Co1 H3 Mg1 (space group Pnma) was studied in r²SCAN, where its enthalpy of formation equals -0.21 eV/atom.
Within HSE, caesium hexafluorotantalate (space group P6<sub>3</sub>/mmc) is found to have an enthalpy of formation of -3.42 eV/atom.
Within r²SCAN, Ba1 Be3 O4 (space group P6<sub>3</sub>22) is found to have an enthalpy of formation of -2.94 eV/atom.
Within GGA-PBE, Au2 Cs4 Pd1 (space group I-42d) is found to have an enthalpy of formation of -0.16 eV/atom.